Calculated properties

At the r2SCAN+rVV10 level, SrGdAuSe3 [Cmcm, orthorhombic] shows an n-type DOS effective mass of 1.5 m0, a N_C (300 K) of 4.4e+19 per cm³, a separation between the lowest conduction band and the next one of the same spin of 0.17 eV, a m_h* of 0.66 m0, a hole DOS effective mass of 0.80 m0 and a N_V (300 K) of 1.8e+19 per cm³.

According to DFT-r2SCAN, LaAlGeO5 [C2/c, monoclinic] has a pressure derivative of the band gap of 39.8 meV/GPa, a theoretical band gap volume deformation potential of -5.78 eV, a theoretical hydrostatic deformation potential of the lowest direct gap (dE/d ln V) of -5.37 eV and a bulk modulus (K) of 145 GPa.

According to r2SCAN+U shifted to the HSE06 gap, NiGa2O4 [Imma] has a refractive index at 589 nm for light polarized along a of 1.95, a refractive index along the b axis at 589 nm of 1.98 and a refractive index n_c at 589 nm of 1.97.

According to r2SCAN+rVV10, C8H21NO4S [P-1, triclinic] has an energy above the convex hull of 80 meV per atom, an E_coh of 4.14 eV per atom and a ρ_calc of 1.36 g/cm^3.

At the r2SCAN+rVV10 level, C9H11ClFNPd [P-1, triclinic] shows a per-atom electron population of the occupied C(2p) states of 2.9, a band center ε_2p − E_VBM of occupied C states of -5.13 eV, a per-atom electron population of the occupied Cl(3p) states of 5.5, a band center ε_3p − E_VBM of occupied Cl states of -2.79 eV, a per-atom electron population of the occupied F(2p) states of 5.3 and a band center ε_2p − E_VBM of occupied F states of -6.27 eV.

According to DFT-r2SCAN, Nb2Ni3Pt4 [C2/m, monoclinic] has a density of states at the Fermi energy including spin-orbit interaction of 0.62 per eV per atom and a spin-orbit-corrected cohesive energy E_coh of 5.74 eV per atom.

At the DFT-r2SCAN level, Sc3Cu2Al7 [R-3m, rhombohedral] shows an ε_2^inter(3 eV) of 17 and an ε_2^inter(5 eV) of 9.6.

At the DFT-r2SCAN level, K2(ClF4)(HF2) [P-1] shows a H–F nearest-neighbor distance of 1.14 angstrom, a Cl–F nearest-neighbor distance of 1.81 angstrom and a K–F nearest-neighbor distance of 2.62 angstrom.

At the r2SCAN + SOC level, C10H11NOS [P-1, triclinic] shows a VB spin splitting of 0.00 meV, a valence-band spin-splitting coefficient α of 0.00 eV Å, a conduction-electron spin splitting of 0.00 meV and a conduction-band spin-splitting coefficient α of 0.00 eV Å.

At the DFT-r2SCAN level, K3RhO3 [P-1] shows a per-atom electron population of the occupied K(3p) states of 5.9, a band center ε_3p − E_VBM of occupied K states of -14.17 eV, a per-atom electron population of the occupied Rh(4d) states of 7.4, a band center ε_4d − E_VBM of occupied Rh states of -2.93 eV, a per-atom electron population of the occupied O(2p) states of 5.0 and a band center ε_2p − E_VBM of occupied O states of -3.68 eV.

According to DFT-r2SCAN, Pd3Pt2Zn3 [Immm, orthorhombic] (remark: metallic, and in good metals electrons carry most of the heat) has a bulk/shear modulus ratio of 3.85, a longitudinal sound velocity v_L of 4.30 km s⁻¹, a shear sound velocity of 1.89 km s⁻¹, a Debye sound velocity v_D of 2.13 km s⁻¹, a Debye temperature θ_D of 261 K and a κ_ph,min of 0.76 W/(m K).

According to r2SCAN+rVV10, C16H15N3O5 [P-1, triclinic] has a [1−10]-direction electron mass of 6.7 m0 and a [110]-direction electron mass of 13 m0.

According to DFT-HSE06, NdMoReO8 [P21/c, monoclinic] (remark: 4f levels left out) has a theoretical E_g of 5.0 eV.

According to DFT-r2SCAN, MnFe4B2P [I4/mcm, tetragonal] (remark: metallic, and in good metals electrons carry most of the heat) has a bulk/shear modulus ratio of 1.59, a longitudinal sound velocity v_L of 7.09 km s⁻¹, a shear sound velocity of 4.15 km s⁻¹, a Debye sound velocity v_D of 4.60 km s⁻¹, a Debye temperature θ_D of 641 K and a κ_ph,min of 1.9 W/(m K).

According to r2SCAN+U, PdF2-type NiF2 [Pa-3] has an energy above the convex hull of 41 meV per atom and a ρ_calc of 5.28 g/cm^3. When NiF2 (P42/mnm) is measured, the density is 4.72 g/cm³ (pycnometry in benzene).

According to DFT-r2SCAN, Pb2PdO6 [Pnnm, orthorhombic] has an n-type DOS effective mass of 0.38 m0, a N_C (300 K) of 5.8e+18 per cm³, an energy of the next conduction band above the lowest one of 1.58 eV, a m_h* of 3.1 m0, a hole DOS effective mass of 6.0 m0 and a N_V (300 K) of 3.7e+20 per cm³.

At the DFT-r2SCAN level, La3Rh2Al4 [C2/m, monoclinic] shows a volume-specific absorption cross-section σ_abs/V of a small sphere in H₂O (400–700 nm) of 18 μm²/μm³ and a volume-specific absorption cross-section σ_abs/V of a small sphere in H₂O (700–1350 nm) of 4.7 μm²/μm³.

According to DFT-HSE06, C24H34Cl4N2O4Ti [P-1, triclinic] has a theoretical E_g of 2.8 eV.

According to r2SCAN+rVV10, C15H16N2OS [P21, monoclinic] has an average Bader charge of C of 0.18 e, an average Bader charge of H of 0.06 e, an average Bader charge of O of -1.23 e, an average Bader charge of N of -1.22 e and an average Bader charge of S of 0.03 e.

According to DFT-r2SCAN, MgMnRuGa [F-43m, cubic] has a mean Bader basin volume V_Bader of Mg of 5.1 Å³, a mean Bader basin volume V_Bader of Mn of 14.4 Å³, a mean Bader basin volume V_Bader of Ru of 23.0 Å³ and a mean Bader basin volume V_Bader of Ga of 15.2 Å³.

According to r2SCAN+U+rVV10, GdBiCuO4 [I4mm, tetragonal] has an E_form of -2.1 eV per atom.

According to DFT-r2SCAN, ScGeO [P4/nmm, tetragonal] has an incompressibility of 108 GPa.

At the DFT-r2SCAN level, Sr2MgPt3Ga4 [P-4m2] shows a magnitude of C_Q(Mg) of 1.25 MHz and a max. NQR freq. (Mg) of 0.376 MHz.

At the r2SCAN+U level, MgCr3Am4O12 [P-1, triclinic] shows a per-atom electron population of the occupied O(2p) states of 4.9 and an E_F-referenced center of mass of the occupied O 2p partial DOS of -3.99 eV.